First-principles data

Q: What does r²SCAN ΔSCF on r²SCAN+rVV10 geometries give for a surface Cu atom (bonded to O, and to N of the adsorbate; 0.4 Å below the adsorbate-free surface's top heavy atom; one of 2 alike) beside intact adsorbed HfCp(NMe2)3 on clean (111)-oriented Cu2O surface (surface coverage 0.81 nm⁻²) (remark: its lab check passed, but had no case like this; another termination may be more stable; the surface is metastable, as it has a lower form; partly dissociated, with a bond stretched by over 18%; its calibration, in a metal, may not carry over; less sure for a transition metal in a compound)?
A: The EB(Cu 2p3/2) (adsorbate-free surface E_vac = 0, calibrated to one experimental line) is 937.61 eV.

Task: estimate the RPBE ΔSCF on r²SCAN+rVV10 geometries result for a surface Cu atom (bonded to H and 8 Cu, and to Si of the adsorbate; 0.1 Å above the adsorbate-free surface's top heavy atom) beside reacted SiH2Cl2 (split into ClH2Si (on Cu) and Cl (on Cu)) on clean Cu(100) surface (surface coverage 0.99 nm⁻²) (remark: its lab check passed, but had no case like this; other products may be lower).
Answer: EB(Cu 2p3/2) (EF = 0, calibrated to one experimental line) 933.01 eV and ΔBE(Cu 2p3/2) vs. the substrate peak 0.20 eV